{"compound": "K2NaAu3C6", "space_group": "C2/m", "method": "WC", "directional harmonic mean hole mass ⟨1/mh*⟩⁻¹ [m₀]": 0.785}
{"compound": "SrMgTe2", "space_group": "R-3m", "method": "GLLB-SC", "directional harmonic mean hole mass ⟨1/mh*⟩⁻¹ [m₀]": 0.384}
{"compound": "MgSiO3", "space_group": "P21/m", "method": "rVV10", "remark": "doubtful", "directional harmonic mean hole mass ⟨1/mh*⟩⁻¹ [m₀]": 5.386}
{"compound": "ZrSiC2", "space_group": "P3m1", "method": "HSE06", "remark": "doubtful", "directional harmonic mean hole mass ⟨1/mh*⟩⁻¹ [m₀]": 0.475}
{"compound": "Ca2VI6", "space_group": "P-31m", "method": "r2SCAN+D3(BJ)", "remark": "doubtful", "directional harmonic mean hole mass ⟨1/mh*⟩⁻¹ [m₀]": 3.045}
{"compound": "Hg2SnGeP4", "space_group": "I-4", "method": "r2SCAN+D3(BJ)-ATM", "remark": "doubtful: the gap is so narrow that the bands may be inverted", "directional harmonic mean hole mass ⟨1/mh*⟩⁻¹ [m₀]": 0.059}
{"compound": "LiYPtSn", "space_group": "F-43m", "method": "MS2", "directional harmonic mean hole mass ⟨1/mh*⟩⁻¹ [m₀]": 0.255}
{"compound": "BaGaPO", "space_group": "P3m1", "method": "PBEsol+D3(BJ)", "remark": "doubtful", "directional harmonic mean hole mass ⟨1/mh*⟩⁻¹ [m₀]": 0.242}